DFT results

When an interstitial hydrogen atom (H_{i}) in 4H-SiC (P6_3mc, #186) (4H structure, charge state +1, electron-phonon scattering not included, defect density 1e20 cm^-3) is calculated with r²SCAN + T-matrix and Boltzmann transport (remark: this method missed its lab check on dopants that give free carriers; the defect's scattering is probably a little low; rough, as an atom is too loosely held to be harmonic), the κ_L (⊥ c, 300 K) is 255 W/mK and the lattice thermal conductivity along the c axis at 300 K is 201 W/mK.